Calculated properties

Within PBEsol, an adsorbed Cu monomer on N-modified Ru(0001) (¼ ML N) (remark: the added element's arrangement is assumed) is found to have a closest Ru separation at the energetically most favourable adsorption site of 2.51 angstrom, an adatom z coordinate at its ground-state site, with the clean surface's topmost atom at z = 0 of 0.98 angstrom, a Bader charge at the most stable site of 0.18 e and an abs(m<sub>s</sub>) of the adatom from Hirshfeld partitioning, lowest-energy adsorption site of 0.00 μ_B.